formula; space group; system; method; remark; result
RuNi₂Cu₂; R-3m; (0001) slab, film 10.2 angstroms in thickness; SevenNet-0 (machine-learned potential); -; γ_surf 1.16 J/m2
Ca₃PdAg₂; P4/mmm; Ni_{Pd}, 1/4 substitution; DFT (r2SCAN); -; substitution energy E_sub 1.68 eV
NiAg₅Cu₆Sn₄; Pm; neutral Ag_{Cu} (next to 2 Ag, 4 Cu, 2 Ni and 4 Sn), periodic cell with 32 atoms; DFT-LDA; -; density of electronic states g(E) within roughly 0.4 eV on either side of the Fermi level 0.309 states/eV per atom
KAuCl₂; C2/m; (100) slab, film 8.1 angstroms in thickness; DFT-LDA; -; electron affinity (EA) 3.08 eV
BaCuSn₂; Cmcm; (001) slab, film 4.6 angstroms in thickness; DFT (r2SCAN); -; calculated band-gap energy 0.00 eV
TiGeO₄; P2/c; Sb_{Ti}, 1/4 substitution; DFT (PBEsol); doubtful; "total spin magnetic moment of the cell 0.219 Bohr magnetons; maximum local spin moment 0.051 Bohr magnetons"
La₃Y₃ScSe₈; R-3m; neutral Sc_{Se} (5-fold site), periodic cell with 30 atoms; r2SCAN+SOC; -; density of electronic states g(E) within roughly 0.4 eV on either side of the Fermi level 0.542 states/eV per atom
Cu2GeSe3; Cmc21; -; DFT (r2SCAN); -; "strong-absorption onset (α = 10 μm⁻¹) 1.020 eV; R(589 nm) 35.38 %; n(589 nm) 3.152; optical constant k at λ = 589 nm 1.507; n(193 nm) 2.076; optical constant k at λ = 193 nm 1.622"
TiPdAu; I4mm; -; PET-OMAD-S (machine-learned potential); -; "elastic stiffness constant C44 76.31 GPa; VRH Poisson's ratio 0.370"
In₄Al₂P₃As₃; P3m1; Si_{Al} (site 1 of 2), 1/8 substitution; hybrid DFT (HSE06); -; calculated energy separation between the highest filled and lowest empty states 0.000 eV
ordered Cd₀.₁₂₅Zn₀.₈₇₅S; Pm; Hg_{Zn} (site 4 of 7), 1/14 substitution; hybrid DFT (HSE06); doubtful: it includes the strain energy of another functional's geometry; substitution energy E_sub 1.57 eV
ScTiCu4Al2; P4/mmm; neutral Cu-on-Al antisite (8-fold site), 32-atom cell, from the pure elements; DFT (PBEsol); -; energy of formation 0.94 eV